DFT results

r2SCAN meta-GGA gives N_O in the a-HfO2/a-SiO2 stack between TiN(001) contacts with 1.7 excess O per nm² (7.2 Å from the electrode's outer plane at interface 1 (with the amorphous HfO2), in the amorphous HfO2, at a site bonded to 3 Hf, 8.6×10¹³ per cm²) (remark: one site in one model) a Bader electron transfer from the defect to the electrode of -0.51, a Bader partial charge of N of -1.71 e and a closest-neighbor bond length of the N atom, to Hf of 1.970 Å.
HSE06-D3(BJ) on r2SCAN+rVV10 geometries predicts that one C atom on defective freestanding ML 1H-MoS2 (single S vacancy in the top plane) (remark: r2SCAN+rVV10 missed the one such barrier measured; bonds of the sheet break open; new bonds form within the sheet; a lower site may be missing; only between two bound sites, not for getting free; partly strain, at r2SCAN+rVV10's lattice constant) has a ΔE‡ for passage from above, landing-site reference of 4.21 eV and an Eb (from below, from the landing site) of 0.55 eV.
r2SCAN+rVV10 predicts that a shorted capacitor of polar (Pca21) Hf0.5Zr0.5O2 (001) between Ag(110) electrodes (8 cation planes thick, ordered alloy, fcc Ag strained to fit the film, abrupt single-domain model, polarization counted from cubic fluorite) (remark: not checked against measurements; the electrode is strained by up to 6.8%; an electrode reconstructed) has a ratio of the out-of-plane polarization in the middle of the film to that of the bulk of 91 %.
PBE0-D3(BJ) on r2SCAN+rVV10 geometries predicts that the reaction Si-O + HBr → Si-Br + H-O of one molecule with one Si-O bond in a-SiO2 (1 OH per 6 Si, Si36O75H6 supercell) (attack at the Si of one SiO4 unit, 1.61 Å bond taken as typical, leaving O shared by 2 Si with a bridging angle of 170°) (remark: the glass is a bond-switching model; the attacked bond doesn't fully break; a higher saddle may lie on the way) has a computed Γ-point band gap of the cell at the transition state of 5.69 eV.